[transition-state theory on rev-vdW-DF2//r2SCAN+rVV10] amorphous Si3N4 with 4.3 NH2 and 4.3 NH per nm², reaction [C5H7O2]* + Ru(tmm)(CO)3 → [C5H7O2]Ru(tmm)(CO)2* + CO (Ru(tmm)(CO)3 = tricarbonyl(trimethylenemethane)ruthenium) at a full inhibitor layer of acetylacetone (enol) (bound by Hacac + NH2* → C5H7O2* + NH3; 3.4 per nm²), 1.16 nm² cell, gas at 10 Pa (remark: not checked against measurements; from a constrained structure, not a true saddle; its edge-sharing tetrahedra may be unusually reactive; one patch of a glass that a learned potential made; the slab has a lower form; with estimated vibrations): Arrhenius activation energy of the reaction from the adsorbed state at 250 °C = 1.82 eV, log10 of the rate constant from the adsorbed state in s⁻¹ at 250 °C = -4.1, log10 of the rate constant of the reverse reaction in s⁻¹ at 250 °C = 5.5, log10 of the probability of reaction per gas-surface collision at 250 °C = -18.7
[transition-state theory on r2SCAN+rVV10] methyl-terminated amorphous SiO2 with residual OH (2.8 Si-CH3 and 1.4 OH per nm²), a model of SiOCH, reaction C5H9O2* + H2 → tBuCOOH + H* at a full inhibitor layer of pivalic acid (bound by tBuCOOH + OH* → C5H9O2* + H2O; 0.7 per nm²), cell footprint 1.45 nm², gas pressure set to 10 Pa (remark: this method missed its lab check on layers' densities and losses; one patch of a glass that a learned potential made; the slab may have a lower form): Arrhenius activation energy of the reaction from the adsorbed state at 250 °C = 1.75 eV, log₁₀ of the Arrhenius prefactor for the surface reaction starting from the adsorbed state, in s⁻¹, at 250 °C = 9.1, log10 of the rate constant from the adsorbed state in s⁻¹ at 250 °C = -7.7, log10 of the rate constant of the reverse reaction in s⁻¹ at 250 °C = 4.5, log10 of the probability of reaction per gas-surface collision at 250 °C = -19.8
[transition-state theory on r2SCAN+rVV10] clean Ru(0001) surface, reaction SiMe2(tBu)(NMe2) → C8H20NSi* + H* (by C-H scission; SiMe2(tBu)(NMe2) = (tert-butyl)(dimethylamino)dimethylsilane), cell footprint 1.01 nm², gas pressure set to 10 Pa (remark: this method missed its lab check on sticking probabilities): Arrhenius activation energy of the reaction from the adsorbed state at 250 °C = 0.22 eV, log₁₀ of the Arrhenius prefactor for the surface reaction starting from the adsorbed state, in s⁻¹, at 250 °C = 12.6, log10 of the rate constant from the adsorbed state in s⁻¹ at 250 °C = 10.4, log10 of the rate constant of the reverse reaction in s⁻¹ at 250 °C = 1.7, log10 of the probability of reaction per gas-surface collision at 250 °C = 0.0
[transition-state theory on rev-vdW-DF2//r2SCAN+rVV10] amorphous Al2O3 with 7.2 OH per nm², reaction O-H* + SiMe2Cl2 → O-SiMe2Cl* + HCl (SiMe2Cl2 = dichlorodimethylsilane), 1.11 nm² cell, gas at 10 Pa (remark: this method missed its lab check on sticking probabilities; one patch of a glass that a learned potential made; the slab has a lower form): Arrhenius activation energy of the reaction from the adsorbed state at 250 °C = 0.03 eV, log10 of the rate constant from the adsorbed state in s⁻¹ at 250 °C = 12.7, log10 of the probability of reaction per gas-surface collision at 250 °C = 0.0
[transition-state theory on rev-vdW-DF2//r2SCAN+rVV10] clean W(110) surface, reaction EtOH → OEt* + H* (by O-H scission; EtOH = ethanol), cell footprint 1.13 nm², gas pressure set to 10 Pa (remark: this method missed its lab check on sticking probabilities): Arrhenius activation energy of the reaction from the adsorbed state at 250 °C = 0.16 eV, log10 of the rate constant from the adsorbed state in s⁻¹ at 250 °C = 11.1, log10 of the rate constant of the reverse reaction in s⁻¹ at 250 °C = -3.2, log10 of the probability of reaction per gas-surface collision at 250 °C = 0.0